Simulation summary

TlScTe₂ (space group R3m) by PET-OMat-S (machine-learned potential) => bulk modulus 32 GPa
Ti₃Rh (space group Fm-3m) by MACE-MPA-0 (machine-learned potential) (remark: not the ground state) => bulk modulus 153 GPa
LaIrSiO (space group P4/nmm) by MACE-MPA-0 (machine-learned potential) => bulk modulus 150 GPa
CuInSTe (space group I212121) by r²SCAN => bulk modulus 59 GPa